First-principles data

When GaSb3S3Te3 (space group Pm) (-0.5% uniaxial strain along [010]) is calculated with r2SCAN+D3(BJ), the volume is 27.4 Å³/atom. We ran r2SCAN+rVV10 on C10H10I2N2Pd (space group C2/m) and found that its formation energy is -0.11 eV/atom.